We ran r2SCAN+rVV10 on AcAg2NaCl6 (space group R3) and found that its electrons per atom (filled shells, Ag 4d) is 9.9, its band centre from the valence band top (filled shells, Ag 4d) is -1.92 eV, its electrons per atom (filled shells, Ac 6d) is 1.5, its electrons per atom (filled shells, Ac 5f) is 0.4, its band centre from the valence band top (filled shells, Ac 5f) is -2.66 eV and its electrons per atom (filled shells, Cl 3p) is 5.5.

When Ni7Nb6 (space group R-3m) is calculated with r2SCAN, the electrons per atom (filled shells, Nb 4d) is 4.3, the band centre from the Fermi level (filled shells, Nb 4d) is -2.41 eV, the electrons per atom (filled shells, Ni 3d) is 8.7 and the band centre from the Fermi level (filled shells, Ni 3d) is -2.44 eV.

We ran r2SCAN+rVV10 on C9H8BrNO2 (space group P-1) and found that its electrons per atom (filled shells, C 2p) is 2.8, its band centre from the valence band top (filled shells, C 2p) is -4.68 eV, its electrons per atom (filled shells, H 1s) is 0.7, its band centre from the valence band top (filled shells, H 1s) is -5.31 eV, its electrons per atom (filled shells, O 2p) is 4.4 and its band centre from the valence band top (filled shells, O 2p) is -3.52 eV.

We ran r2SCAN on AuNiNbTi (space group P4mm) and found that its electrons per atom (filled shells, Au 5d) is 9.5 and its band centre from the Fermi level (filled shells, Au 5d) is -5.49 eV.

When C12H14N2O (space group P-1) is calculated with r2SCAN+rVV10, the electrons per atom (filled shells, C 2p) is 2.7, the band centre from the valence band top (filled shells, C 2p) is -5.00 eV, the electrons per atom (filled shells, H 1s) is 0.6, the band centre from the valence band top (filled shells, H 1s) is -5.30 eV, the electrons per atom (filled shells, O 2p) is 4.6 and the band centre from the valence band top (filled shells, O 2p) is -4.46 eV.

When HfNbGa6 (space group P4/mmm) is calculated with r2SCAN, the electrons per atom (filled shells, Hf 5d) is 3.4, the band centre from the Fermi level (filled shells, Hf 5d) is -2.57 eV, the electrons per atom (filled shells, Nb 4d) is 4.6, the band centre from the Fermi level (filled shells, Nb 4d) is -2.49 eV, the electrons per atom (filled shells, Ga 4s) is 1.0 and the band centre from the Fermi level (filled shells, Ga 4s) is -6.72 eV.

We ran r2SCAN+rVV10 on AuAgBa4I2 (space group P2/m) and found that its electrons per atom (filled shells, I 5p) is 5.8 and its band centre from the Fermi level (filled shells, I 5p) is -4.94 eV.

We ran r2SCAN on Zr6C5 (space group C2/m) and found that its electrons per atom (filled shells, Zr 4d) is 2.8, its electrons per atom (filled shells, C 2p) is 3.3 and its band centre from the Fermi level (filled shells, C 2p) is -2.84 eV.

When C4N5S3Cl3 (space group P21/m) is calculated with r2SCAN+rVV10, the electrons per atom (filled shells, C 2p) is 2.2, the band centre from the valence band top (filled shells, C 2p) is -6.53 eV, the electrons per atom (filled shells, N 2p) is 3.5, the band centre from the valence band top (filled shells, N 2p) is -4.12 eV, the electrons per atom (filled shells, S 3p) is 3.1 and the band centre from the valence band top (filled shells, S 3p) is -4.60 eV.

We ran r2SCAN+rVV10 on UTl2RbBr8 (space group P2/m) and found that its electrons per atom (filled shells, U 5f) is 2.8, its band centre from the valence band top (filled shells, U 5f) is -1.48 eV, its electrons per atom (filled shells, Br 4p) is 5.3 and its band centre from the valence band top (filled shells, Br 4p) is -2.10 eV.

When RbVWO6 (space group P312) is calculated with r2SCAN, the electrons per atom (filled shells, O 2p) is 4.8 and the band centre from the valence band top (filled shells, O 2p) is -2.25 eV.

We ran r2SCAN on LiPbGaF6 (space group P312) and found that its electrons per atom (filled shells, Pb 6s) is 1.9, its band centre from the valence band top (filled shells, Pb 6s) is -4.14 eV, its electrons per atom (filled shells, Pb 6p) is 0.6, its band centre from the valence band top (filled shells, Pb 6p) is -3.39 eV, its electrons per atom (filled shells, Ga 4s) is 0.4 and its band centre from the valence band top (filled shells, Ga 4s) is -6.00 eV.

When VNb3Sr4O12 (space group Im-3m) is calculated with r2SCAN+U, the electrons per atom (filled shells, Nb 4d) is 2.8, the band centre from the Fermi level (filled shells, Nb 4d) is -6.45 eV, the electrons per atom (filled shells, V 3d) is 3.3, the band centre from the Fermi level (filled shells, V 3d) is -2.37 eV, the electrons per atom (filled shells, O 2p) is 5.0 and the band centre from the Fermi level (filled shells, O 2p) is -5.68 eV.

When AuPtLa (space group Pmma) is calculated with r2SCAN, the electrons per atom (filled shells, La 5d) is 2.1, the band centre from the Fermi level (filled shells, La 5d) is -3.12 eV, the electrons per atom (filled shells, La 4f) is 0.2, the band centre from the Fermi level (filled shells, La 4f) is -2.66 eV, the electrons per atom (filled shells, Pt 5d) is 9.0 and the band centre from the Fermi level (filled shells, Pt 5d) is -3.09 eV.

When MnNi5Si (space group P4/mmm) is calculated with r2SCAN, the electrons per atom (filled shells, Mn 3d) is 5.6, the band centre from the Fermi level (filled shells, Mn 3d) is -2.64 eV, the electrons per atom (filled shells, Ni 3d) is 8.9, the band centre from the Fermi level (filled shells, Ni 3d) is -1.96 eV, the electrons per atom (filled shells, Si 3p) is 3.1 and the band centre from the Fermi level (filled shells, Si 3p) is -4.38 eV.

When Sr3AlHO4 (space group I4/mcm) is calculated with r2SCAN, the electrons per atom (filled shells, Al 3p) is 0.7, the band centre from the valence band top (filled shells, Al 3p) is -2.59 eV, the electrons per atom (filled shells, O 2p) is 5.3, the band centre from the valence band top (filled shells, O 2p) is -1.61 eV, the electrons per atom (filled shells, H 1s) is 1.6 and the band centre from the valence band top (filled shells, H 1s) is -1.30 eV.

When Pd4P (space group Pm) is calculated with r2SCAN, the electrons per atom (filled shells, Pd 4d) is 9.2, the band centre from the Fermi level (filled shells, Pd 4d) is -2.96 eV, the electrons per atom (filled shells, P 3p) is 3.3 and the band centre from the Fermi level (filled shells, P 3p) is -5.84 eV.

We ran r2SCAN+rVV10 on C24H18N4O6PdS2 (space group P-1) and found that its electrons per atom (filled shells, C 2p) is 2.8, its band centre from the valence band top (filled shells, C 2p) is -4.87 eV, its electrons per atom (filled shells, O 2p) is 4.8, its band centre from the valence band top (filled shells, O 2p) is -3.20 eV, its electrons per atom (filled shells, S 3p) is 1.7 and its band centre from the valence band top (filled shells, S 3p) is -7.33 eV.

When Nd3Si2O8Cl (space group C2/c) is calculated with r2SCAN, the electrons per atom (filled shells, Nd 5d) is 1.1, the band centre from the valence band top (filled shells, Nd 5d) is -2.43 eV, the electrons per atom (filled shells, Si 3p) is 0.8, the band centre from the valence band top (filled shells, Si 3p) is -3.57 eV, the electrons per atom (filled shells, O 2p) is 5.0 and the band centre from the valence band top (filled shells, O 2p) is -1.95 eV.

We ran r2SCAN on GaFe3Zr2 (space group P63/mmc) and found that its electrons per atom (filled shells, Zr 4d) is 3.2, its band centre from the Fermi level (filled shells, Zr 4d) is -2.07 eV, its electrons per atom (filled shells, Fe 3d) is 6.7, its band centre from the Fermi level (filled shells, Fe 3d) is -2.45 eV, its electrons per atom (filled shells, Ga 4s) is 1.2 and its band centre from the Fermi level (filled shells, Ga 4s) is -7.25 eV.

When La6Au2S (space group P21/c) is calculated with r2SCAN, the electrons per atom (filled shells, La 5d) is 2.2, the band centre from the Fermi level (filled shells, La 5d) is -1.54 eV, the electrons per atom (filled shells, La 4f) is 0.1, the band centre from the Fermi level (filled shells, La 4f) is -1.77 eV, the electrons per atom (filled shells, Au 5d) is 9.5 and the band centre from the Fermi level (filled shells, Au 5d) is -5.04 eV.

We ran r2SCAN+U on Ba3Fe2Ga2Al2O12 (space group P21) and found that its electrons per atom (filled shells, Ba 5p) is 5.9, its band centre from the valence band top (filled shells, Ba 5p) is -10.60 eV, its electrons per atom (filled shells, Fe 3d) is 5.7, its band centre from the valence band top (filled shells, Fe 3d) is -4.71 eV, its electrons per atom (filled shells, Ga 4s) is 0.5 and its band centre from the valence band top (filled shells, Ga 4s) is -5.45 eV.

When Rb2CaMgBr6 (space group Fm-3m) is calculated with r2SCAN+rVV10, the electrons per atom (filled shells, Rb 4p) is 6.0, the band centre from the valence band top (filled shells, Rb 4p) is -9.45 eV, the electrons per atom (filled shells, Br 4p) is 5.8 and the band centre from the valence band top (filled shells, Br 4p) is -1.33 eV.

We ran r2SCAN on ordered Mg7Hf0.5Zr0.5 (space group Pm) and found that its electrons per atom (filled shells, Hf 5d) is 3.7, its band centre from the Fermi level (filled shells, Hf 5d) is -1.24 eV, its electrons per atom (filled shells, Zr 4d) is 3.8 and its band centre from the Fermi level (filled shells, Zr 4d) is -1.18 eV.

We ran r2SCAN on PrFe4P12 (space group Im-3) and found that its electrons per atom (filled shells, Pr 5d) is 2.4, its band centre from the Fermi level (filled shells, Pr 5d) is -4.32 eV, its electrons per atom (filled shells, Fe 3d) is 7.1, its band centre from the Fermi level (filled shells, Fe 3d) is -1.37 eV, its electrons per atom (filled shells, P 3p) is 3.4 and its band centre from the Fermi level (filled shells, P 3p) is -3.91 eV.

When CrZnMg14O16 (space group Pmmm) is calculated with r2SCAN+U, the electrons per atom (filled shells, Zn 3d) is 9.9, the band centre from the valence band top (filled shells, Zn 3d) is -7.81 eV, the electrons per atom (filled shells, Cr 3d) is 4.5, the band centre from the valence band top (filled shells, Cr 3d) is -3.12 eV, the electrons per atom (filled shells, O 2p) is 5.5 and the band centre from the valence band top (filled shells, O 2p) is -6.08 eV.

When YNaCs2Br6 (space group P21/c) is calculated with r2SCAN+rVV10, the electrons per atom (filled shells, Cs 5p) is 6.0, the band centre from the valence band top (filled shells, Cs 5p) is -6.49 eV, the electrons per atom (filled shells, Y 4d) is 1.7, the electrons per atom (filled shells, Br 4p) is 5.6 and the band centre from the valence band top (filled shells, Br 4p) is -1.08 eV.

We ran r2SCAN on ScAgTe2O8 (space group Cmmm) and found that its electrons per atom (filled shells, Ag 4d) is 9.7, its band centre from the Fermi level (filled shells, Ag 4d) is -2.05 eV, its electrons per atom (filled shells, Sc 3d) is 1.1, its band centre from the Fermi level (filled shells, Sc 3d) is -4.70 eV, its electrons per atom (filled shells, Te 5s) is 0.8 and its band centre from the Fermi level (filled shells, Te 5s) is -11.63 eV.

When Ti2Nb4C3S3 (space group C2/c) is calculated with r2SCAN, the electrons per atom (filled shells, S 3p) is 4.6 and the band centre from the Fermi level (filled shells, S 3p) is -5.51 eV.

When IrFeSb6 (space group C2/m) is calculated with r2SCAN+rVV10, the electrons per atom (filled shells, Fe 3d) is 7.0, the band centre from the Fermi level (filled shells, Fe 3d) is -1.82 eV, the electrons per atom (filled shells, Ir 5d) is 8.2, the band centre from the Fermi level (filled shells, Ir 5d) is -2.99 eV, the electrons per atom (filled shells, Sb 5s) is 1.7 and the band centre from the Fermi level (filled shells, Sb 5s) is -9.31 eV.

We ran r2SCAN+U on ZnNiTiP3O12 (space group R3c) and found that its electrons per atom (filled shells, Zn 3d) is 10, its band centre from the Fermi level (filled shells, Zn 3d) is -4.76 eV, its electrons per atom (filled shells, Ni 3d) is 8.0, its band centre from the Fermi level (filled shells, Ni 3d) is -3.04 eV, its electrons per atom (filled shells, Ti 3d) is 1.9 and its band centre from the Fermi level (filled shells, Ti 3d) is -4.50 eV.

When GaAg3S3 (space group P21/c) is calculated with r2SCAN, the electrons per atom (filled shells, Ag 4d) is 9.8, the band centre from the valence band top (filled shells, Ag 4d) is -3.57 eV, the electrons per atom (filled shells, Ga 4s) is 1.0, the band centre from the valence band top (filled shells, Ga 4s) is -8.10 eV, the electrons per atom (filled shells, Ga 4p) is 1.7 and the electrons per atom (filled shells, S 3p) is 4.8.